{"compound": "cubic Au3Ge", "space_group": "Pm-3m, no. 221", "method": "PET-OMAD-S (machine-learned potential)", "remark": "without LO-TO splitting", "highest optical phonon frequency at Γ [1/cm]": 130}
{"compound": "Ti3NiPd2Ge3", "space_group": "Amm2", "system": "+4.5% uniaxial strain along [100], other dimensions held", "method": "r²SCAN", "remark": "without LO-TO splitting", "highest optical phonon frequency at Γ [1/cm]": 261}
{"compound": "orthorhombic Al2AgCuCo4", "space_group": "Cmmm, no. 65", "system": "under biaxial strain of +1.5% in the (001) plane", "method": "PBEsol", "remark": "without LO-TO splitting", "highest optical phonon frequency at Γ [1/cm]": 341}
{"compound": "tetragonal SnHgAg2S4", "space_group": "I-42m, no. 121", "system": "uniaxial strain ε = +0.5% along [001]", "method": "r²SCAN", "remark": "without LO-TO splitting", "highest optical phonon frequency at Γ [1/cm]": 335}
{"compound": "orthorhombic CuIrSc", "space_group": "Cmcm, no. 63", "method": "HSE06", "remark": "without LO-TO splitting", "highest optical phonon frequency at Γ [1/cm]": 257}
{"compound": "monoclinic CoAsO4", "space_group": "C2/m, no. 12", "system": "under biaxial strain of +2.4% in the (100) plane", "method": "rVV10", "remark": "without LO-TO splitting", "highest optical phonon frequency at Γ [1/cm]": 598}
{"compound": "triclinic C2F6O3", "space_group": "P-1, no. 2", "system": "at 4.5 GPa", "method": "PET-OMat-S+D3(BJ) (machine-learned potential)", "remark": "without LO-TO splitting", "highest optical phonon frequency at Γ [1/cm]": 1250}
{"compound": "cubic RhPSe", "space_group": "P213, no. 198", "method": "PBEsol", "remark": "without LO-TO splitting", "highest optical phonon frequency at Γ [1/cm]": 391}
{"compound": "orthorhombic Mo3Ta", "space_group": "Immm, no. 71", "system": "strained +4.5% in shear between [010] and [001]", "method": "PBEsol", "remark": "without LO-TO splitting", "highest optical phonon frequency at Γ [1/cm]": 269}
{"compound": "orthorhombic Sr2BaO3", "space_group": "Immm, no. 71", "method": "r²SCAN", "remark": "without LO-TO splitting", "highest optical phonon frequency at Γ [1/cm]": 352}
{"compound": "orthorhombic Pt2Nb", "space_group": "Immm, no. 71", "system": "strained +1.5% in shear between [100] and [001]", "method": "r²SCAN", "remark": "without LO-TO splitting", "highest optical phonon frequency at Γ [1/cm]": 194}
{"compound": "monoclinic GaScSb2S6", "space_group": "Pm, no. 6", "method": "PBEsol", "remark": "without LO-TO splitting", "highest optical phonon frequency at Γ [1/cm]": 366}